Within LDA, the (001) surface of AgAl3 (space group P2/c) (12.1 Å film) is found to have a WF of 4.28 eV.

Within GGA-PBEsol, the (010) surface of AlBNAs (space group Cm) (5.3 Å thick film) is found to have a mean nearest-neighbor separation of 1.642 Å, a separation of the film's two opposite outermost atomic planes of 5.457 Å and a minimum interatomic distance of 1.330 Å.

Within PBE+D3, the (110) surface of ordered CdS0.5Se0.5 (space group P4/mmm) (5.5 Å thick film) (remark: doubtful: it includes the strain energy of another functional's geometry) is found to have a surface energy of 0.52 J/m².

Within PBEsol+D3(BJ), P_S (site 2 of 2) in ordered MgS0.8Se0.2 (space group I-4m2) (25% P doping) (remark: doubtful) is found to have a net spin magnetic moment per cell of 0.333 μ_B and a maximum local spin moment of 0.176 μ_B.

The (11-20) surface of B2NP (space group R3m) (4.3 Å thick film) was studied in PW91 (remark: doubtful: it includes the strain energy of another functional's geometry), where its surface energy equals 0.94 J/m².

Neutral Fe_As in FeAsCl (space group Pmn2_1) (24-atom supercell, referenced to the pure elements) was studied in GGA-PBEsol, where its E_f equals 2.41 eV.

Within r²SCAN, neutral Si_Ni (site 2 of 3) in PtNi3Si4 (space group Pm) (simulation box of 32 atoms) is found to have a DOS near EF (about ±0.4 eV) of 0.294 states/eV per atom.

Within vdW-DF-C09, W_Nb in NbMoB4 (space group P6/mmm) (site fraction 1/4) (remark: doubtful: it includes the strain energy of another functional's geometry) is found to have a substitutional energy of 1.98 eV.

Within HSE06@PBE, the (100) surface of Ga2AlSbAs2 (space group Imm2) (8.3 Å film) is found to have an ionization potential (IP) of 5.10 eV.

As_Se in cadmoselite (cadmium selenide) (site fraction 1/18) was studied in HSE06, where its net spin magnetic moment per cell equals 1 μ_B and its maximum local spin moment equals 0.224 μ_B.

Neutral Ga_In in ordered In0.25Ga0.25Al0.5N (space group P-42m) (32-atom supercell, referenced to the pure elements) was studied in GGA-PBE (remark: doubtful: it includes the strain energy of another functional's geometry), where its E_f equals -2.00 eV.

The (010) surface of TiGeO4 (space group Cmmm) (9.6 Å thick film) was studied in r2SCAN+rVV10, where its ionization potential (IP) equals 7.79 eV.